DFT results

Task: estimate the DFT-HSE06 result for NdCo2B2 in I4/mmm.
Answer: calculated band gap 0.00 eV

Q: What does DFT-PBEsol give for the (100) surface of La2Fe2O3S2 in I4/mmm (5.9 Å film)?
A: The density of electronic states g(E) within roughly 0.2 eV on either side of the Fermi level is 0.457 states/eV per atom, the spin polarization near the Fermi level is -77.05 % and the maximum atom-resolved spin moment is 3.136 Bohr magnetons.

Task: estimate the DFT-PBEsol result for a neutral Ga vacancy in MgLaPd<sub>2</sub>Ga in I-4m2 (25-atom simulation cell).
Answer: density of electronic states g(E) within roughly 0.4 eV on either side of the Fermi level 0.553 states/eV per atom

Q: What does DFT (LDA) give for the (001) face of NaCl-type NpN (slab thickness = 14.4 Å)?
A: The magnetization M is 1.46 μ_B/atom.

Task: estimate the DFT-r2SCAN result for Zn<sub>3</sub>CdS<sub>4</sub> in Pm.
Answer: hole conductivity effective mass (directional harmonic mean) 0.490 m_0 and formation energy referenced to the R3m phases of CdS and ZnS 19.37 meV/atom

Task: estimate the DFT-r2SCAN result for YCo<sub>3</sub>Cu<sub>2</sub> in P6/mmm.
Answer: lattice parameter along the a axis 4.857 Å and lattice parameter c 4.128 Å

Q: What does DFT-PBEsol give for a neutral Br vacancy (site 1 of 6) in RbAg3Br6 in P1 (30-atom cell)?
A: The mean outward NN displacement Δr around the defect is -0.014 Å and the largest host-atom relaxation distance is 0.447 Å.

Q: What does DFT (LDA) give for a neutral C vacancy (site 4 of 4) in HfTa<sub>5</sub>C<sub>6</sub> in P4/mmm (48-atom simulation cell)?
A: The density of electronic states g(E) within roughly 0.4 eV on either side of the Fermi level is 0.313 states/eV per atom.

Q: What does TM give for a neutral Zr vacancy (site 1 of 2) in Zr<sub>2</sub>Nb<sub>2</sub>WC<sub>5</sub> in Cm (30-atom simulation cell)?
A: The density of electronic states g(E) within roughly 0.4 eV on either side of the Fermi level is 0.281 states/eV per atom.

Q: What does DFT-r2SCAN give for the (110) face of Ni<sub>2</sub>AgAl<sub>3</sub> in P4/mmm (slab thickness = 6.1 Å)?
A: The specific surface energy is 1.47 J/m2.

Task: estimate the DFT-r2SCAN result for the (010) face of MgHg<sub>4</sub>Te<sub>5</sub> in R3m (slab thickness = 6.9 Å) (remark: doubtful: the cell's symmetry or starting geometry may have kept it from a lower structure).
Answer: electron affinity 3.96 eV

Q: What does PET-OMat-S (machine-learned potential) give for Hf<sub>4</sub>Ni<sub>4</sub>Si<sub>5</sub>Ge<sub>3</sub> in Cm?
A: The bulk modulus B is 149 GPa.

Q: What does DFT-r2SCAN give for a Pb atom occupying an In lattice site (site 3 of 6) in In<sub>3</sub>N<sub>2</sub>P in P3m1 (1 out of 18)?
A: The density of electronic states g(E) within roughly 0.4 eV on either side of the Fermi level is 0.096 states/eV per atom.

Q: What does DFT-r2SCAN give for a Ta atom occupying a Hf lattice site in Hf<sub>2</sub>Zn in I4/mmm (1 out of 18)?
A: The density of electronic states g(E) within roughly 0.4 eV on either side of the Fermi level is 0.641 states/eV per atom.

Task: estimate the DFT-HSE06 result for a neutral Sr vacancy (5-fold site) in Sr<sub>2</sub>CdAs<sub>2</sub> in Cmc2<sub>1</sub> (30-atom simulation cell).
Answer: calculated width of the largest electronic gap close to E<sub>F</sub> 1.223 eV and calculated energy gap between occupied and unoccupied states 0.000 eV

Q: What does MS-PBEl give for the (10-10) face of NaGeSb in P6<sub>3</sub>mc (slab thickness = 7.0 Å)?
A: The calculated band gap is 0.46 eV.